{"compound": "parallel bilayer of H-WTe2 on PtS2 in AbC BcB stacking", "system": "registry given bottom first, anions in caps, strained to a shared lattice constant a", "method": "DFT-LDA", "remark": "not checked against measurements", "energy relative to AbC AbA stacking [meV per unit cell]": -19.45, "vertical separation between the closest atomic planes of neighboring layers [Å]": 3.028, "dipole potential step (upper vacuum relative to lower vacuum) [mV]": 386.3, "interlayer shear mode of rigid layers [1/cm]": 18.3, "wavenumber of the rigid-layer breathing mode [1/cm]": 29.8}